First-principles data

At the DFT-PBEsol level, C<sub>N</sub> (next to 2 Al and 2 Ga) in GaAl<sub>4</sub>N<sub>5</sub> (Imm2, #44) (10% C doping) shows a length of lattice vector a of 3.087 Å, a b of 15.66 Å, a c of 4.472 Å, a ⟨d⟩ from the doped site to its 4 NNs of 1.967 Å and a lattice volume change on a per-atom basis of 1.482 %. At the DFT-PBE level, MoGe<sub>2</sub> (Pnma, #62) shows a ΔH<sub>f</sub> of -0.18 eV/atom. At the DFT-PBE level, a (100) film of ZrTiO4 (about 10 Å thick, with Se for the outermost O) shows an IP of 6.97 eV. At the r²SCAN+rVV10 level, Ti3Mo3C2N4 (P3m1) shows a mean density of states in a window of roughly ±0.4 eV centred on E<sub>F</sub> of 0.400 states/eV per atom. At the DFT-PBEsol level, Al<sub>4</sub>P<sub>3</sub>As (Pm, #6) shows a calculated largest spacing between adjacent energy levels near the Fermi level of 1.318 eV and a calculated energy gap between occupied and unoccupied states of 1.318 eV. At the PBE+D3(BJ) level, Bi<sub>Mo</sub> (next to 6 Se) in Mo<sub>2</sub>Se<sub>3</sub>Te (P3m1, #156) (1 out of 8) shows a length of lattice vector a of 3.446 Å, a c of 12.71 Å, a ⟨d⟩ from the doped site to its 6 NNs of 2.770 Å and a lattice volume change on a per-atom basis of 4.905 %. At the revPBE level, the (110) surface of W (Im-3m) (8.9 Å film) (remark: doubtful: it includes the strain energy of another functional's geometry) shows a surface energy γ of 3.10 J m-2. In experiments on W (bcc, Im-3m), the mean surface energy is 2.8 J/m². According to SevenNet-0 (machine-learned potential), neutral V<sub>In</sub> in TlInS<sub>2</sub>-II (28-atom supercell, referenced to the pure elements) has an E<sub>f</sub> of 3.12 eV. According to PBE+U, Zn4TeSe3 (P-43m) has a calculated band gap E<sub>g</sub> of 1.06 eV. At the DFT-PBEsol level, In substituting for Si (site 2 of 3) in W2Si3C5 (R3m) (1 in 12) shows a length of lattice vector a of 3.127 Å, a c of 40.69 Å, a ⟨d⟩ from the doped site to its 4 NNs of 2.117 Å and a lattice volume change on a per-atom basis of 2.329 %. At the PW91 level, a 2D slab of 1T-CrTe<sub>2</sub> (2-layer slab) shows a WF of 5.12 eV. At the r²SCAN+D3(BJ) level, a 2D slab of monoclinic InSe (C2/m, #12) (2-layer slab) shows a cleavage energy E<sub>cl</sub> of 0.41 J m-2. At the DFT-HSE06 level, wulfenite (PbMoO<sub>4</sub>) shows a calculated band gap E<sub>g</sub> of 3.62 eV. According to r²SCAN+rVV10, CrTaTe4 (Pmn2_1) has a mean density of states in a window of roughly ±0.4 eV centred on E<sub>F</sub> of 0.290 states/eV per atom, a spin polarisation of the electronic states near the Fermi level of -15.14 % and a largest on-site spin moment of 3.113 μ_B. According to DFT (LDA), a (11-20) slab of Hg<sub>3</sub>S<sub>2</sub>Te (P3m1, #156) (4.3-Å-thick slab) has a surface energy γ of 0.21 J m-2. According to PW91, the (010) surface of WMo (Cmmm) (4.5 Å film) (remark: doubtful: it includes the strain energy of another functional's geometry) has a surface energy γ of 2.83 J m-2. At the PBEsol+D3 level, Cd<sub>2</sub>ZnS<sub>2</sub>Se (I-4m2, #119) shows a calculated minimum direct band gap of 1.153 eV. At the DFT-PBEsol level, Ag<sub>Mg</sub> in MgZn<sub>3</sub>O<sub>4</sub> (P3m1, #156) (1 out of 4) shows a net spin magnetisation per cell of 0.997 μ_B and a largest on-site spin moment of 0.299 μ_B. According to PET-OMAD-S (machine-learned potential), Al<sub>4</sub>PAs<sub>3</sub> (Pmm2, #25) has a ΔH<sub>f</sub> of -0.46 eV/atom. At the DFT-PBEsol level, neutral V<sub>Sn</sub> (site 1 of 2) in LiAlSn<sub>2</sub>O<sub>6</sub> (R3, #146) (40-atom supercell) shows a mean outward displacement of first-shell atoms from the defect site of 0.189 Å and a maximum displacement of a host atom from its unrelaxed position of 0.574 Å. According to DFT-PBE, a (11-20) slab of MgBe<sub>3</sub>O<sub>4</sub> (P3m1, #156) (5.7-Å-thick slab) has a calculated band gap E<sub>g</sub> of 4.10 eV. According to DFT-PBE, neutral H<sub>i</sub> in ScAl<sub>3</sub>C<sub>3</sub> (P6<sub>3</sub>/mmc, #194) (56-atom supercell) has a maximum displacement of a host atom from its unrelaxed position of 0.381 Å. At the DFT-PBE level, the (100) surface of orthorhombic NiGe (Pnma) (5.4 Å film) shows a mean NN distance of 2.360 Å, a film thickness measured between the outermost atomic centers of 4.865 Å and a minimum interatomic distance of 2.319 Å. According to DFT (LDA), Ti<sub>Ta</sub> in TaNb<sub>3</sub>CN<sub>3</sub> (P4mm, #99) (1 out of 4) has a length of lattice vector a of 3.072 Å, a c of 8.825 Å, a ⟨d⟩ from the doped site to its 6 NNs of 2.155 Å and a lattice volume change on a per-atom basis of -0.670 %.